DFT results

compound  space group  case  theory  remark  result
monoclinic HfO2  P21/c  Ca on Hf's site next to F on O's site  HSE06  the host may rearrange around Ca_Hf–F_O(+1); shallow levels aren't counted  max. stable charge state 1 e
diamond cubic silicon  Fd-3m  defect pair of Ga on a lattice site and interstitial Fe  HSE06  shallow levels aren't counted  max. stable charge state 1 e; lowest stable charge state 0 e
monoclinic zirconium oxide  -  defect pair of O-site Cl and Zr-site Ta  HSE06  shallow levels aren't counted  max. stable charge state 4 e; lowest stable charge state -2 e
wurtzite GaN  P63mc  As on N's site next to Zn on Ga's site  HSE06  As_N–Zn_Ga(+3) can rearrange into a lower defect; As_N–Zn_Ga can rearrange into a lower defect; shallow levels aren't counted  max. stable charge state 3 e
4H-SiC  P63mc  B on C's site next to interstitial C  HSE06  B_C–C_i(+3) has rearranged away from the named sites; shallow levels aren't counted  max. stable charge state 3 e
β-gallia  -  defect pair of O-site F and Ga-site Li  HSE06  shallow levels aren't counted  max. stable charge state 2 e; lowest stable charge state -1 e